Computed values

* Mg2Si3 (Pnnm, orthorhombic): PBEsol average volume per atom 18.9 Å³/atom
* PbGe2SeTe2 (I4/mmm, tetragonal): r2SCAN average volume per atom 27.8 Å³/atom